DFT results

- BaAuI6 (space group P-1): r2SCAN+rVV10 resistivity times mean free path along worst axis 476 ×10⁻¹⁶ Ω m²
- Sc4Rh2InGa (space group R-3m): r²SCAN mean Bader basin volume (Sc) 11.2 Å³, mean Bader basin volume (Rh) 27.4 Å³, mean Bader basin volume (In) 25.3 Å³, mean Bader basin volume (Ga) 23.2 Å³
- lanthanum tin chloride La2SnCl2 (space group P-3m1): r2SCAN+rVV10 shifted to the HSE06 gap calculated onset above band gap 0.39 eV, onset of direct absorption at 10 per μm 1.22 eV, direct absorption at 589 nm 30 per μm, efficiency of an ideal solar cell 0.5 μm thick by direct absorption 16.0 %
- La2NiNpS5 (space group Cmc21): r²SCAN field gradient Vzz (Ni) 5.44 ×10²¹ V/m², field gradient's asymmetry (Ni) 1, quadrupole coupling size (Ni) 21.3 MHz, highest NQR line (Ni) 12.3 MHz
- HgSiSe2 (space group I4/mcm): r2SCAN+rVV10 nearest neighbours (Si–Se) 2.29 Å, nearest neighbours (Hg–Hg) 2.89 Å
- SrTi2Ir2 intermetallic (space group I4/mmm): r²SCAN plasma frequency 2.80 eV, rms Fermi velocity 2.63 ×10⁵ m/s, resistivity times mean free path 19.5 ×10⁻¹⁶ Ω m², lowest plasma frequency 2.75 eV, highest plasma frequency 2.91 eV, resistivity times mean free path along best axis 17.4 ×10⁻¹⁶ Ω m²
- ZrTi2H4 (space group Fd-3m): r²SCAN colour CIELAB (L*) 82, colour CIELAB (a*) 3, colour CIELAB (b*) 15, colour CIELAB (C*) 15
- Nb6VMo intermetallic (space group I4/mmm): r²SCAN electrons per atom (filled shells, Nb 4d) 4.3, band centre from the Fermi level (filled shells, Nb 4d) -1.79 eV, electrons per atom (filled shells, V 3d) 3.8, band centre from the Fermi level (filled shells, V 3d) -1.42 eV, electrons per atom (filled shells, Mo 4d) 5.3, band centre from the Fermi level (filled shells, Mo 4d) -1.93 eV
- hafnium iron boride HfFe4B (space group P6/mmm): r²SCAN magnetisation 1.28 T, spin polarisation at Fermi level -17 %
- potassium cerium uranium sulfide K2CeU2S6 (space group C2/m): r2SCAN+rVV10 states at Fermi level with spin-orbit coupling 0.23 per eV per atom
- ordered Cd0.75Zn0.25S (space group P-43m): r²SCAN bulk over shear modulus 3.16, longitudinal sound speed 4.45 km/s, transverse sound speed 2.10 km/s, mean sound speed 2.36 km/s, Debye temperature 244 K, minimum lattice thermal conductivity 0.58 W/(m K)
- pyrochlore Nd2Tc2O7: r²SCAN bulk over shear modulus 2.10, longitudinal sound speed 6.82 km/s, transverse sound speed 3.68 km/s, mean sound speed 4.11 km/s, Debye temperature 521 K, minimum lattice thermal conductivity 1.4 W/(m K)